With RPBE on rescaled r2SCAN geometries, we obtain for the Cl_Mo + O_i defect complex in Mo (#229) (pair at 2.36 Å in a cell of 108 lattice sites, no bridging host atoms, 5 Mo in the first shell of O) (remark: not checked against measurements; the interaction reaches far, so further shells and periodic images may matter) a binding energy (positive if they attract) of 1.817 eV. With DFT (r2SCAN), we obtain for a Ga atom (bonded to 4 O; 3.58 Å from the defect) at interstitial H (charge -1; as H on metal; nearest metals Zn at 1.6 Å, Zn at 1.7 Å, Ga at 2.7 Å, Zn at 3.0 Å and Ga at 3.5 Å) in amorphous gallium zinc oxide with an atomic Ga:Zn ratio of 1:2 (remark: such values missed their lab check; a learned potential made the glass; usually not the lowest form at this charge; includes a lasting rearrangement of the glass) a quadrupole coupling C_Q of ⁷¹Ga of -4.1 MHz and a field-gradient asymmetry η of 0.51. With r2SCAN on r2SCAN+rVV10 geometries, we obtain for a C atom (in C4H10O2Sb; bonded to 3 H and C; one of 2 alike) of the adsorbed product of the step Si-H* + Sb(OEt)3 → Si-Sb(OEt)2* + EtOH on silicon (100) surface in the 2×1 reconstruction with one hydrogen atom bonded to each dimer atom (at a coverage of 0.85/nm²) (remark: the product may have lower forms) a Bader charge of C (ground state) of 0.05 e. Calculations on N migration toward the Al-terminated (110) face of Al3Ta from below (1.4 N/nm², most stable site at 2.15–5 Å depth → most stable site at depth ≤ 2.15 Å) with RPBE + harmonic transition-state theory on rescaled rev-vdW-DF2 geometries and vibrations (remark: not checked against measurements) yield a log10 of the rate constant in s⁻¹ (200 °C) of 2.0, a log10 of the rate constant in s⁻¹ (300 °C) of 3.9 and a log10 of the rate constant in s⁻¹ (400 °C) of 5.3.